Computed values

compound  symmetry  system  method  remark  result
HgPb5Se6  C2/m, No. 12  +1.5% biaxial strain parallel to (001), zero out-of-plane strain  GFN1-xTB (tight binding)  -  energy relative to the unstrained cell 6.493 meV/atom; mean in-plane stress, positive in tension 2.660 GPa
Al2IrCoBe8  P-4m2, No. 115  uniaxially strained by -0.5% along [100]  GGA-PBEsol  -  energy relative to the unstrained cell 0.229 meV/atom; uniaxial stress, positive in tension -1.811 GPa
PdSc2Sb3  P-4m2, No. 115  biaxial ε∥ = +1.5%, (001) plane  SCAN+rVV10  doubtful  energy relative to the unstrained cell 4.542 meV/atom
Cu2KCsC4  P4/mmm, No. 123  +1.5% biaxial strain parallel to (001), zero out-of-plane strain  PET-OMat-S (machine-learned potential)  -  energy relative to the unstrained cell 1.532 meV/atom; mean in-plane stress, positive in tension 0.620 GPa